the reaction MoO2(NH3)Cl* → MoO2(NH2)Cl* + H* on Mo/N-terminated β-Mo2N(001) / rev-vdW-DF2 / stretched N-H bond length in the TS geometry (bond breaking) 1.39 Å / ν_imag of the transition state (magnitude, slab frozen) 1174 cm^-1 / transition-state net Bader charge of the adsorbate -1.35 e / zero-point vibrational energy correction to the forward reaction barrier -0.16 eV